Crystal	Symmetry	Method	Result
Ca2Au4ZnSn3	P-4m2, tetragonal	r²SCAN	zz component of the Ca electric-field-gradient tensor in its principal axis system 0.91 ×10²¹ V/m²; η of the EFG at Ca 0.37; size of the Ca NMR quadrupolar coupling CQ 0.901 MHz; highest ν_NQR(Ca) 0.190 MHz; zz component of the Zn electric-field-gradient tensor in its principal axis system -0.03 ×10²¹ V/m²
Ba5Sn2As6	Pbam, orthorhombic	r2SCAN+rVV10	zz component of the Sn electric-field-gradient tensor in its principal axis system -6.24 ×10²¹ V/m²; η of the EFG at Sn 0.60
CdSeO4	Pmn21	r²SCAN	zz component of the Cd electric-field-gradient tensor in its principal axis system 7.52 ×10²¹ V/m²; η of the EFG at Cd 0.26; zz component of the Se electric-field-gradient tensor in its principal axis system -3.18 ×10²¹ V/m²; η of the EFG at Se 0.11
Rb2MnAlSe4	Fddd, orthorhombic	r2SCAN+rVV10	zz component of the Se electric-field-gradient tensor in its principal axis system -13.3 ×10²¹ V/m²; η of the EFG at Se 0.64
WMo2O6	P42/mnm, tetragonal	r2SCAN+U	zz component of the W electric-field-gradient tensor in its principal axis system 8.45 ×10²¹ V/m²; η of the EFG at W 0.56; zz component of the Mo electric-field-gradient tensor in its principal axis system -2.17 ×10²¹ V/m²; η of the EFG at Mo 0.74; size of the Mo NMR quadrupolar coupling CQ 1.16 MHz; highest ν_NQR(Mo) 0.319 MHz
NbZn16	Cmcm, orthorhombic	r²SCAN	zz component of the Nb electric-field-gradient tensor in its principal axis system -0.84 ×10²¹ V/m²; η of the EFG at Nb 0.38; size of the Nb NMR quadrupolar coupling CQ 6.50 MHz; highest ν_NQR(Nb) 1.07 MHz
BaCuGa	P213	r²SCAN	zz component of the Ba electric-field-gradient tensor in its principal axis system -4.88 ×10²¹ V/m²; η of the EFG at Ba 0.00; size of the Ba NMR quadrupolar coupling CQ 27.8 MHz; highest ν_NQR(Ba) 13.9 MHz; zz component of the Cu electric-field-gradient tensor in its principal axis system 6.34 ×10²¹ V/m²; η of the EFG at Cu 0.00
LaAu6Al4	P-6m2, hexagonal	r²SCAN	zz component of the La electric-field-gradient tensor in its principal axis system -7.13 ×10²¹ V/m²; η of the EFG at La 0.00; size of the La NMR quadrupolar coupling CQ 35.5 MHz; highest ν_NQR(La) 7.61 MHz
ScRh4B4	P42/nmc	r²SCAN	zz component of the Sc electric-field-gradient tensor in its principal axis system -3.41 ×10²¹ V/m²; η of the EFG at Sc 0.00; size of the Sc NMR quadrupolar coupling CQ 18.1 MHz; highest ν_NQR(Sc) 3.89 MHz; zz component of the Rh electric-field-gradient tensor in its principal axis system -2.73 ×10²¹ V/m²; η of the EFG at Rh 0.66
FrLuSe2	R-3m, rhombohedral	r2SCAN+rVV10	zz component of the Se electric-field-gradient tensor in its principal axis system -0.89 ×10²¹ V/m²; η of the EFG at Se 0.00
Mo2TeS3	P3m1	r2SCAN+rVV10	zz component of the Te electric-field-gradient tensor in its principal axis system -20.1 ×10²¹ V/m²; η of the EFG at Te 0.00
Ba2FeScO5	P21/m	r2SCAN+U	zz component of the Fe electric-field-gradient tensor in its principal axis system -5.59 ×10²¹ V/m²; η of the EFG at Fe 0.31; zz component of the Sc electric-field-gradient tensor in its principal axis system 4.92 ×10²¹ V/m²; η of the EFG at Sc 0.08; size of the Sc NMR quadrupolar coupling CQ 26.2 MHz; highest ν_NQR(Sc) 5.60 MHz
Na2MgI2Br2	Cmmm, orthorhombic	r2SCAN+rVV10	zz component of the Br electric-field-gradient tensor in its principal axis system 5.96 ×10²¹ V/m²; η of the EFG at Br 0.04; size of the Br NMR quadrupolar coupling CQ 44.5 MHz; highest ν_NQR(Br) 22.2 MHz
Ga2CrSbO8	Cmmm, orthorhombic	r2SCAN+U	zz component of the Ga electric-field-gradient tensor in its principal axis system -1.92 ×10²¹ V/m²; η of the EFG at Ga 0.19; size of the Ga NMR quadrupolar coupling CQ 7.95 MHz; highest ν_NQR(Ga) 4.00 MHz; zz component of the Cr electric-field-gradient tensor in its principal axis system 3.46 ×10²¹ V/m²; η of the EFG at Cr 0.08
La6AuSn2	P-62m, hexagonal	r²SCAN	zz component of the Sn electric-field-gradient tensor in its principal axis system 3.91 ×10²¹ V/m²; η of the EFG at Sn 0.00
FrCuNiF6	Imma, orthorhombic	r2SCAN+U	zz component of the Ni electric-field-gradient tensor in its principal axis system -1.85 ×10²¹ V/m²; η of the EFG at Ni 0.42; size of the Ni NMR quadrupolar coupling CQ 7.25 MHz; highest ν_NQR(Ni) 3.73 MHz
Hf6IrSn2	P-62m, hexagonal	r²SCAN	zz component of the Sn electric-field-gradient tensor in its principal axis system 16.9 ×10²¹ V/m²; η of the EFG at Sn 0.00
La2MnFe2	C2/m, monoclinic	r²SCAN	zz component of the La electric-field-gradient tensor in its principal axis system 11.6 ×10²¹ V/m²; η of the EFG at La 0.33; size of the La NMR quadrupolar coupling CQ 58.0 MHz; highest ν_NQR(La) 12.3 MHz; zz component of the Mn electric-field-gradient tensor in its principal axis system -8.93 ×10²¹ V/m²; η of the EFG at Mn 0.62
Tl3MnPa2S6	C2/m, monoclinic	r2SCAN+rVV10	zz component of the Mn electric-field-gradient tensor in its principal axis system 0.49 ×10²¹ V/m²; η of the EFG at Mn 0.42; size of the Mn NMR quadrupolar coupling CQ 3.91 MHz; highest ν_NQR(Mn) 1.13 MHz
SrNpO3	Imma, orthorhombic	r2SCAN+U	zz component of the Sr electric-field-gradient tensor in its principal axis system -6.44 ×10²¹ V/m²; η of the EFG at Sr 0.64; size of the Sr NMR quadrupolar coupling CQ 47.5 MHz; highest ν_NQR(Sr) 7.65 MHz
Ba2SrPt9	R-3m	r²SCAN	zz component of the Ba electric-field-gradient tensor in its principal axis system -1.01 ×10²¹ V/m²; η of the EFG at Ba 0.00; size of the Ba NMR quadrupolar coupling CQ 5.75 MHz; highest ν_NQR(Ba) 2.87 MHz; zz component of the Sr electric-field-gradient tensor in its principal axis system 8.65 ×10²¹ V/m²; η of the EFG at Sr 0.00
K2TlGaI4	P2/m, monoclinic	r2SCAN+rVV10	zz component of the Tl electric-field-gradient tensor in its principal axis system -1.15 ×10²¹ V/m²; η of the EFG at Tl 0.74; zz component of the Ga electric-field-gradient tensor in its principal axis system 0.157 ×10²¹ V/m²; η of the EFG at Ga 0.34; size of the Ga NMR quadrupolar coupling CQ 0.651 MHz; highest ν_NQR(Ga) 0.331 MHz
RbCdRuBr6	C2	r2SCAN+rVV10	zz component of the Cd electric-field-gradient tensor in its principal axis system 3.02 ×10²¹ V/m²; η of the EFG at Cd 0.83; zz component of the Ru electric-field-gradient tensor in its principal axis system 16.5 ×10²¹ V/m²; η of the EFG at Ru 0.22; size of the Ru NMR quadrupolar coupling CQ 183 MHz; highest ν_NQR(Ru) 54.5 MHz
ordered KSbTe1.5S0.5	P1, triclinic	r2SCAN+rVV10	zz component of the S electric-field-gradient tensor in its principal axis system 14.5 ×10²¹ V/m²; η of the EFG at S 0.40; size of the S NMR quadrupolar coupling CQ 24.3 MHz; highest ν_NQR(S) 12.4 MHz
Cs4SrMg3F12	R-3m, rhombohedral	r²SCAN	zz component of the Sr electric-field-gradient tensor in its principal axis system 1.30 ×10²¹ V/m²; η of the EFG at Sr 0.00; size of the Sr NMR quadrupolar coupling CQ 9.61 MHz; highest ν_NQR(Sr) 1.60 MHz
Fr2RuBr6	Fm-3m, cubic	r2SCAN+rVV10	zz component of the Br electric-field-gradient tensor in its principal axis system 37.7 ×10²¹ V/m²; η of the EFG at Br 0.17; size of the Br NMR quadrupolar coupling CQ 281 MHz; highest ν_NQR(Br) 141 MHz
Mg6Ir5In	Cmmm	r²SCAN	zz component of the In electric-field-gradient tensor in its principal axis system 6.11 ×10²¹ V/m²; η of the EFG at In 0.18; size of the In NMR quadrupolar coupling CQ 114 MHz; highest ν_NQR(In) 19.0 MHz
VRhIr4	Cmmm	r²SCAN	zz component of the V electric-field-gradient tensor in its principal axis system 1.42 ×10²¹ V/m²; η of the EFG at V 0.48; size of the V NMR quadrupolar coupling CQ 1.78 MHz; highest ν_NQR(V) 0.372 MHz; zz component of the Rh electric-field-gradient tensor in its principal axis system -2.49 ×10²¹ V/m²; η of the EFG at Rh 0.39
Cs2WBrF6	C2/m, monoclinic	r2SCAN+U	zz component of the Cs electric-field-gradient tensor in its principal axis system -2.18 ×10²¹ V/m²; η of the EFG at Cs 0.63; size of the Cs NMR quadrupolar coupling CQ 0.181 MHz; highest ν_NQR(Cs) 0.037 MHz; zz component of the W electric-field-gradient tensor in its principal axis system 27.7 ×10²¹ V/m²; η of the EFG at W 0.46
Na2TbWO4(PO4)	Ibca	r²SCAN	zz component of the P electric-field-gradient tensor in its principal axis system 1.37 ×10²¹ V/m²; η of the EFG at P 0.12
PdAgZn2	P4/mmm, tetragonal	r²SCAN	zz component of the Pd electric-field-gradient tensor in its principal axis system 2.06 ×10²¹ V/m²; η of the EFG at Pd 0.00; size of the Pd NMR quadrupolar coupling CQ 32.9 MHz; highest ν_NQR(Pd) 9.87 MHz; zz component of the Ag electric-field-gradient tensor in its principal axis system -0.79 ×10²¹ V/m²; η of the EFG at Ag 0.00
C6H18I2N2	P21/c	r2SCAN+rVV10	zz component of the N electric-field-gradient tensor in its principal axis system 1.27 ×10²¹ V/m²; η of the EFG at N 0.32; size of the N NMR quadrupolar coupling CQ 0.629 MHz; highest ν_NQR(N) 0.522 MHz; zz component of the I electric-field-gradient tensor in its principal axis system -8.21 ×10²¹ V/m²; η of the EFG at I 0.44